Simulation summary

According to r2SCAN, hexagonal ordered InTe0.5Se0.5 (space group P63mc) has an electron effective mass of 0.10 m_e.
At the r2SCAN+D3(BJ) level, MoSTe (space group R3m) shows an electron effective mass of 0.62 m_e.
At the revTPSS level, tetragonal YScInN3 (space group I4mm) (remark: doubtful) shows an electron effective mass of 0.29 m_e.
At the LDA level, In4Ga2ScAlN8 (space group C2) shows an electron effective mass of 0.16 m_e.
At the LDA level, orthorhombic ordered BiSBr0.5Cl0.5 (space group Pmn21) shows an electron effective mass of 0.40 m_e.
According to PBE+D3(BJ), cubic ordered AlSb0.75As0.25 (space group P-43m) has an electron effective mass of 0.17 m_e.
At the PBE level, orthorhombic Cs2PdHgI5Cl (space group Fmm2) shows an electron effective mass of 0.58 m_e.
At the PBE+D3(BJ) level, a 2D slab of monoclinic HfSSe (space group C2/m) (3-layer) shows an electron effective mass of 0.44 m_e.
According to PBEsol, InBiF4 (space group P21) has an electron effective mass of 0.82 m_e.
At the r2SCAN level, monoclinic ordered CaI1.25Br0.75 (space group Cm) shows an electron effective mass of 0.67 m_e.
At the PBE level, rhombohedral Cs6OBr3Cl (space group R-3c) shows an electron effective mass of 0.37 m_e.
At the PBEsol level, monoclinic ordered Sn0.25Ge0.5Si0.25O2 (space group C2) shows an electron effective mass of 0.53 m_e.
At the LDA level, Al2SSe (space group P-6m2) shows an electron effective mass of 0.49 m_e.
According to PBE, La4S5O (space group Cm) has an electron effective mass of 0.91 m_e.
According to GLLB-SC, rhombohedral PbSnSTe (space group R3m) has an electron effective mass of 0.16 m_e.
According to revPBE, rhombohedral ScZnAlO4 (space group R3m) has an electron effective mass of 0.42 m_e.
At the r2SCAN+rVV10 level, monoclinic ordered W0.5Mo0.5Se0.5Te1.5 (space group Pm) (remark: doubtful) shows an electron effective mass of 0.52 m_e.
According to PBEsol, monoclinic Na6I5Cl (space group C2/m) has an electron effective mass of 0.28 m_e.
According to r2SCAN, Ba2HfZrS6 (space group P21/c) has an electron effective mass of 0.32 m_e.
According to LDA, orthorhombic germanium monosulfide (space group Pnma) has an electron effective mass of 0.25 m_e.
According to LDA, monoclinic arsenic selenide (As2Se3) (space group P21/c) (remark: doubtful: the k-points may have missed a band edge, or a crossing of bands) has an electron effective mass of 0.42 m_e. As measured, As2Se3 (phase not stated) has an electron mass of 0.36 m_e.
At the PBE level, a sheet of PtSTe shows an electron effective mass of 1.03 m_e.
At the PBE+D3 level, trigonal Al5InP6 (space group P31m) shows an electron effective mass of 0.34 m_e.
At the PBE level, monoclinic ordered Mg0.75Zn0.25GeO3 (space group C2) shows an electron effective mass of 0.32 m_e.